Simulation summary

Within DFT (PBEsol), the (10-11) hexagonal LaV6Sn6 surface (P6/mmm) (thickness t = 12.7 Å) is found to have a calculated band gap of 0.00 eV.
the (010) orthorhombic strontium dioxide surface (Immm) (thickness t = 10.9 Å) was studied in HSE06 hybrid DFT, where its calculated band gap equals 3.14 eV.
Within DFT (PBEsol), the (111) L12 MnPd3 surface (Pm-3m) (thickness t = 11.1 Å) is found to have a mean distance to the nearest neighbour of 2.691 Å, a distance between the film's outermost nuclei of 8.890 Å and a shortest distance between two atoms of 2.673 Å.
Within r2SCAN+SOC, the (100) surface of HfZrCN (I-4m2) (4.6 Å film) (remark: doubtful) is found to have a density of states within about 0.2 eV of the Fermi level of 0.343 states/eV per atom.